First-principles data

[DFT-r2SCAN] an O vacancy near the interface of amorphous Al2O3 on β-Ga2O3(-201), 2.6 Å into the amorphous Al2O3 from interface 2, at a site bonded to 3 Al, Fermi level at the VBM of β-Ga2O3, against O2 molecules (remark: one site in one model; not checked against measurements): E^f (q = +1) = 3.99 eV, E^f (q = 0) = 6.64 eV
[HSE06 on r2SCAN geometries] amorphous phase of In-Ga-Zn-O with 4:2:3 cation stoichiometry, Ga atom (bonded to 5 O; 3.35 Å from the defect) at an O vacancy holding two H (charge +2; as one H on metal and a hydroxyl; the missing O was bonded to 2 In and 2 Ga; nearest metals Ga at 1.8 Å, Ga at 2.2 Å, In at 2.4 Å, In at 2.5 Å and Zn at 3.5 Å) (remark: such values missed their lab check; a learned potential made the glass): nuclear quadrupole coupling constant C_Q of ⁷¹Ga = -18.0 MHz
[r2SCAN (VASP)] cubic gallium arsenide (GaAs) (space group F4̄3m, #216), Zn_Ga at the (111) extrinsic stacking fault, charge state -1: Bader charge of Zn at the site nearest the fault plane = 0.6 e, closest zinc–arsenic contact at the position nearest the plane of the fault = 2.431 angstrom, Zn off-site displacement (site nearest the fault plane) = 0.00 angstrom, zinc Bader net charge away from the fault (bulk-like site) = 0.5 e, minimum Zn–As distance far from the fault plane = 2.434 angstrom, Zn off-site displacement (far from the fault plane) = 0.01 angstrom
[LC-ωPBE-D3(BJ)/SMD//B3LYP-D4] acid hydrolysis of the Si–Br bond in SiH(SiH₃)₂–Br (a cluster model of halogen-etched silicon) by H₃O⁺ in aqueous solution, 3 additional explicit water molecules, 1 M etchant, associative mechanism (remark: this method missed its lab check; no saddle was found, so a constrained structure stands in for it; probably too high, as the hydronium must stay beside the bond): activation free energy from the separated reactants to the first transition state (Si–O bond formation) at 25 °C = 56.2 kJ/mol
[HSE06 on r2SCAN geometries] indium zinc oxide (amorphous, 5 In per 1 Zn), In atom (with a share of the trapped electrons; neighbours O at 2.09, 2.13, 2.24, 2.30 and 2.48 Å; nearest metal In at 2.82 Å; 5.06 Å from the defect) at interstitial H (charge -1; as a hydroxyl; nearest metals In at 2.4 Å, In at 2.6 Å, In at 2.6 Å, In at 2.9 Å and In at 3.0 Å) (remark: such values missed their lab check, which had only other elements; a learned potential made the glass; it may ionize in a larger cell; metals trap two of the electrons, and in HSE06 such forms are almost never as stable as charge +1; includes a lasting rearrangement of the glass): ¹¹⁵In nuclear quadrupole coupling constant (C_Q) = 276 MHz, ηQ = 0.70
[harmonic transition-state theory on rev-vdW-DF2] reaction CH₃OH* → CH₃* + OH* on Si-terminated PtSi(011) (axes b < a < c) (remark: this method missed its lab check on barriers): log10 of the forward rate constant in s⁻¹ at 200 °C = 6.2, log10 of the forward rate constant in s⁻¹ at 300 °C = 7.5, log10 of the forward rate constant in s⁻¹ at 400 °C = 8.5, log10 of the reverse rate coefficient in s⁻¹ per surface site at 300 °C, for unit coverages of the reacting species = -14.6, log10 of the reactive sticking coefficient at 300 °C = -2.3
[transition-state theory on optB88-vdW//r2SCAN+rVV10] bare Cu(111), reaction Mo(NtBu)2(NMe2)2 → Mo(NtBu)2(NMe2)* + NMe2* (Mo(NtBu)2(NMe2)2 = bis(tert-butylimido)bis(dimethylamido)molybdenum), 1.48 nm² cell, gas at 10 Pa (remark: r2SCAN+rVV10 missed its lab check on sticking probabilities; the product can fall back, so it assumes a further step that takes 1 s): lg(r_net / s⁻¹) per site, competing pathways excluded, T = 150 °C = 2.6, lg(r_net / s⁻¹) per site, competing pathways excluded, T = 250 °C = 0.1, lg(r_net / s⁻¹) per site, competing pathways excluded, T = 350 °C = -2.5, lg(r_net / s⁻¹) per site, competing pathways excluded, T = 450 °C = -4.4
[RPBE] interstitial O at the (103)[010] symmetric tilt grain boundary in C11b MoSi₂, area per solute atom of 0.99 nm² (remark: not checked against measurements): Rice-Wang change in work of separation per solute atom, solute at its most stable site on either fracture surface (negative if embrittling) = -3.31 eV